Q: What does r2SCAN+rVV10 give for LiBiS2 [I41/amd]?
A: The calculated band-gap energy is 0.91 eV.

Q: What does r2SCAN+rVV10 give for LaPtSi [P-6m2]?
A: The volume per atom is 22.2 A^3/atom.

Task: estimate the GGA-PBEsol result for Sr2ScAsO6 [R-3].
Answer: magnetic moment per atom 0.00 μ_B/atom

Q: What does r2SCAN+rVV10 give for YBiTe3 [R3m]?
A: The highest hole effective mass in any crystal direction is 0.65 mₑ, the hole DOS mass is 0.82 mₑ, the energy separation to the next band at the valence band maximum is 0.27 eV and the minimum splitting between the top two valence bands near the VBM is 0.20 eV.

Task: estimate the the Bethe-Salpeter equation (on r2SCAN's bands) result for Cs2B4O7 [P-1] (gap: HSE06).
Answer: lowest singlet exciton binding energy from the Bethe–Salpeter equation 1.282 eV, offset above S1 of the lowest singlet exciton that is not optically dark 0.000 meV and energy of the lowest singlet exciton relative to the lowest triplet 84.3 meV

Task: estimate the r²SCAN result for BaNiP2 [P21/c].
Answer: magnetic moment per atom 0.00 μ_B/atom

Task: estimate the r²SCAN result for LaPaO4 [R-3m].
Answer: calculated hydrostatic band-gap deformation potential (∂Eg/∂ ln V) -3.04 eV, bandgap shift per unit pressure 16.2 meV per GPa and calculated hydrostatic deformation potential of the lowest direct gap (dE_g^dir/dlnV) -2.85 eV

Q: What does r²SCAN give for BaZnPF [P4/nmm]?
A: The calculated min. direct gap is 0.72 eV.

Q: What does r²SCAN give for ThIrGe [Pnma]?
A: The density is 13.38 g/cm³, the energy above the convex hull of competing phases is 7 meV atom⁻¹, the cohesive energy of the solid is 6.61 eV per atom and the DOS at EF is 0.93 per eV per atom.

Q: What does r2SCAN+D3 give for Lu2PtH2Se [R3m]?
A: The volume per atom is 15.5 A^3/atom.

Q: What does GGA-PBEsol give for Mo2BC [Cmcm] (compare: mixture)?
A: The GGA-PBEsol atomic volume is 10.17 A^3/atom and the formation energy calculated with the PBEsol functional is -0.338 eV per atom.

Q: What does r2SCAN+rVV10 give for Li2BeF4 [Cmcm]?
A: The enthalpy of formation is -3.34 eV per atom.
When Li2BeF4 (hexagonal, R-3) is measured, the formation enthalpy is -2272.7 kJ/mol, or -3.365 eV/atom (298 K).